Computed values

compound & system & method & remark & result \\
\hline
W substituting for one Al atom at a depth of 4.1 Å in Al/Co-terminated CoAl(110) & - & rev-vdW-DF2 & - & z(W) − z(top atoms of clean surface) -4.08 Å; W off-centering distance 0.04 Å; nearest W–Co separation 2.43 Å; nearest W–Al separation 2.86 Å; AIM atomic charge q_W 0.30 e; maximal displacement magnitude among host atoms 0.08 Å \\
Ru (0001), bare & bis(ethylcyclopentadienyl)ruthenium adsorbed on a full inhibitor layer of benzotriazole (bound by benzotriazole → C6H5N3*; 1.9 per nm²), less one molecule per cell,, simulation cell cross-section 1.57 nm² & r2SCAN+rVV10 & - & shortest carbon–ruthenium distance, from the molecule to the surface 2.17 Å; shortest Ru(molecule)–Ru(surface) distance 2.56 Å; precursor Ru height relative to the top of the undisturbed layer (highest heavy atom) -0.1 Å; Bader charge of the adsorbate -0.42 e \\
two-atom system of uncharged Ar and Ba in free space & lowest-energy electronic solution found, vs. two non-interacting atoms & scalar-relativistic Hartree-Fock & not checked against measurements & potential energy of interaction with the atoms 0.25 Å apart 10286.3 eV; potential energy of interaction with the atoms 0.3 Å apart 6717.5 eV; potential energy of interaction with the atoms 0.35 Å apart 4532.9 eV; potential energy of interaction with the atoms 0.4 Å apart 3193.3 eV; potential energy of interaction with the atoms 0.45 Å apart 2332.4 eV; potential energy of interaction with the atoms 0.5 Å apart 1750.1 eV \\
C_Se in free-standing monolayer GaSe & - & r2SCAN+rVV10 & such values missed their lab check & acceptor ionization energy (-1/0) 1.19 eV; (-1/0) charge transition level below the CBM 1.40 eV; ε(0/-1) vs. vacuum -4.89 eV; (-2/-1) charge transition level above the VBM 3.05 eV; (-2/-1) charge transition level below the CBM -0.46 eV; ε(-1/-2) vs. vacuum -3.03 eV \\
fluorinated monoclinic ZrO2(-111), with 18.0 F per nm² & reaction Zr* + pyridine(g) → Zr(py)* (py = pyridine) at a top Zr atom (originally bonded to already come out onto the surface, 6.4 Å from its site, and has 6 F), in a rebuilt form of the surface, 1.33 nm² cell & r2SCAN+rVV10 & not checked against measurements; includes a rearrangement of the surface; the surface has many rebuilt forms, and lower ones may exist; the surface is metastable, as it has a lower form & ΔE_rxn for the ligand-uptake step -1.74 eV \\
Ta_n cluster (n = 5) adsorbed on a 1T-phase HfS2 monolayer & most favorable stacked or standing-up configuration & r2SCAN+rVV10 & the program warned about an electronic state & d_min(Ta-Ta) in the cluster 2.59 Å; distance to the nearest surface S atom 2.34 Å; cluster charge by Bader (QTAIM) partitioning 3.02 e; m_s of the cluster (Hirshfeld, net) 0.8 μ_B; cluster–support adhesion energy, E_adh (gas-phase cluster fixed in the adsorbed geometry as reference, positive for binding) 8.71 eV \\
gas-phase dissociative electron attachment e⁻ + Rh(acac)(cod) → Rh(acac)⁻ + cod & acac: acetylacetonato, cod: 1,5-cyclooctadiene & B2GP-PLYP-D3(BJ)//ωB97X-D3(BJ) & not checked against measurements; a ground state's spin is unsure & 0 K thermochemical limit for the reaction 3.79 eV \\
two-atom system of uncharged Cu and Os in free space & lowest-energy electronic solution found & scalar-relativistic r2SCAN & - & ΔE from the lowest to the next-lowest electronic configuration found at R = 0.6 Å 0.46 eV; ΔE from the lowest to the next-lowest electronic configuration found at R = 0.7 Å 0.09 eV; ΔE from the lowest to the next-lowest electronic configuration found at R = 0.8 Å 0.04 eV; ΔE from the lowest to the next-lowest electronic configuration found at R = 0.9 Å 0.14 eV; ΔE from the lowest to the next-lowest electronic configuration found at R = 1 Å 0.17 eV; ΔE from the lowest to the next-lowest electronic configuration found at R = 1.1 Å 0.10 eV \\
F at the Σ11 (113)[1-10] STGB in fcc Cu & substituted for Cu, areal solute concentration 4.72 atoms/nm² & r2SCAN meta-GGA & - & shortest F–Cu interatomic distance 2.11 Å; Bader charge of the F solute -0.76 e; change in grain boundary normal expansion with respect to the clean boundary -0.08 Å \\
Hf0.5Zr0.5O2 (polar orthorhombic Pca2₁) doped with Ca on 3.12% of the cation sublattice and charge-balanced by vacancies on 1.56% of O sites & ε_xx = ε_yy = -1% referred to the polar phase's (111) plane, this phase's own lowest-energy orientation, one SQS realization, Zr16Hf15CaO63 & r2SCAN+rVV10 & - & CN_eff(O) 3.4; average bond length of O 2.131 Å \\
gas-phase dissociative ionization e⁻ + ZrPhCl3 → ZrPhCl2 + Cl⁺ + 2 e⁻ & - & PBE0-D3(BJ)//ωB97X-D3(BJ) & not checked against measurements & 0 K thermochemical limit for the reaction 18.02 eV \\
hydroxylated m-HfO2(-111) with 2.3 terminal and 2.3 bridging OH groups per nm² & reaction O-H* + O-ZnEt* → (O)2Zn* + C2H6 (later ligand exchange; following O-H* + ZnEt2 → O-ZnEt* + C2H6; the grafted Zn is bonded to one O and one OH of the surface), periodic surface cell, 1.31 nm² & ωB97M-V//r2SCAN+rVV10 & r2SCAN+rVV10 missed its lab check on barriers & forward activation energy 1.95 eV; E_a,rev (from adsorbed products) 0.99 eV \\
an α-In2Se3-type monolayer of Ga2Se3 & at +4% biaxial strain, in a form that is polar, but stacked as AbBaC, on the polar form's lattice & r2SCAN+rVV10 & not checked against measurements & total energy minus that of the polar structure 2.85 meV per 5-atom cell \\
gas-phase addition pathway from WOF4 + H2 to WH(OH)F4 & - & PW6B95-D3(BJ)//ωB97X-D3(BJ) & not checked against measurements & enthalpy of the singlet transition state relative to the separated reactants at 298 K 194.7 kJ/mol \\
clean NiAl(110) surface & Al atom (bonded to O and 2 C, and to Ni of the surface) of intact adsorbed AlMe2(OiPr), surface concentration Γ = 1.08 nm⁻² & r2SCAN ΔSCF on r2SCAN+rVV10 geometries & its lab check passed, but had no case like this & XPS chemical shift of Al 2p3/2 from the substrate component 0.01 eV; initial-state contribution to the Al 2p3/2 core-level shift relative to the substrate peak -0.71 eV; core-hole screening contribution to the Al 2p3/2 BE shift relative to the substrate signal 0.72 eV \\
bare TiN(100) & N atom (bonded to 2 C, and to Ti of the surface) of intact adsorbed pyridine, coverage 0.86 per nm² & r2SCAN on r2SCAN+rVV10 geometries & - & net Bader charge of the nitrogen atom in the ground state -1.28 e; Bader charge on N in the core-hole state, including the charge of the hole -1.23 e; number of electrons gained by the adsorbate on core-hole formation from Bader analysis, which overestimates the charge transfer 0.64 \\
freestanding corundum-type Al2O3 (α phase, R-3c) nanosheet with (01-12) faces and a thickness of 8 cation layers & Miller indices referred to a 4.8 × 4.8 × 13.0 Å cell, 3 H2O adsorbed per 24 Å² surface cell on each side & one-shot HSE06 on r2SCAN+rVV10 orbitals and geometries & this method missed its lab check; some molecules are loosely bound and turn easily; sensitive to the arrangement of H; the k-mesh can miss a band edge & bulk-referenced ionization potential (average of the two surfaces) 7.10 eV \\
gas-phase electron-impact dissociative ionization e + Fe(C2H4)(CO)3 → Fe(CO)3⁺ + C2H4 + 2e & - & ωB97M-V//ωB97X-D3(BJ) & not checked against measurements; far from the other functionals; a ground state's spin is unsure & 0 K thermochemical limit for the reaction 7.74 eV \\
otherwise H-passivated Si(001)-(2×1) surface & band of the twist of GeH2 bonded to two Si (mixed with the wag of GeH2 bonded to two Si; one mode per cell) at the reacting site before the step Cl* + H* → HCl(g) (with one atom from each of two neighbouring top atoms that aren't dimerised (GeH-Cl and GeH-H); each site atom also has an outer H), supercell cross-section 2.4 nm² & DFT (PBEsol) & not checked against measurements; rough, from few k-points & IR intensity per cell summed over both in-plane directions 22 km/mol \\
low-density amorphous structure of InGaZnO4 at 5.24 grams per cubic centimetre & O atom (bonded to 2 In, 1 Ga and 1 Zn; 3.89 Å from the defect) at interstitial H (charge -1; as H on metal; nearest metals Ga at 1.6 Å, In at 2.0 Å, Ga at 2.9 Å, Ga at 3.1 Å and Ga at 3.1 Å) & HSE06 on r2SCAN geometries & such values missed their lab check; a learned potential made the glass; usually not the lowest form at this charge & nuclear quadrupole coupling constant C_Q of ¹⁷O -1.67 MHz \\
amorphous Al2O3 sandwiched between TiN(001) electrodes with 5.2 additional O atoms/nm² & Ti atom (bonded to 6 N at 2.11 to 2.17 Å; 4.3 Å into the electrode from the electrode's outer plane) in a stack & LAK ΔSCF on r2SCAN geometries & atoms' shifts narrowly missed their lab check; one small model of the interface; the stack has a lower, rebuilt form & Ti 2p3/2 core-electron binding energy (CEBE) from the Fermi level, with one-line calibration to experiment 454.91 eV; relative Ti 2p binding energy (mean line inside the electrode set to zero) 0.00 eV \\
4H-SiC & carbon–hydrogen defect pair (C_Si–H_i), at the h site of Si, total magnetic moment 0 μ_B for q = +1 and 1 μ_B for q = 0, metastable configuration for q = +1 & HISS & this method missed its lab check & (0/+1) charge transition level above the VBM 1.63 eV; donor ionization energy (0/+1) 2.05 eV \\
gaseous Al(hfac)3 & hfac: hexafluoroacetylacetonato & PBE0-D3(BJ) & - & electric dipole moment 0.06 D; orbital energy of the HOMO -8.38 eV; computed HOMO–LUMO gap 4.88 eV; ZPE 540.5 kJ/mol; S°(298 K) 923 J/(mol K); ω of the strongest IR band (harmonic) 1246 cm^-1 \\
gaseous GaClBr & name: bromochlorogallium & binary-encounter-Bethe (BEB) theory on Hartree-Fock orbitals with an ωB97M-V threshold & not checked against measurements & 10 eV total electron ionisation (EI) cross-section 0.0894 Å²; 12 eV total electron ionisation (EI) cross-section 0.368 Å²; 15 eV total electron ionisation (EI) cross-section 1.84 Å²; 20 eV total electron ionisation (EI) cross-section 4.42 Å²; 30 eV total electron ionisation (EI) cross-section 7.43 Å²; 50 eV total electron ionisation (EI) cross-section 9.62 Å² \\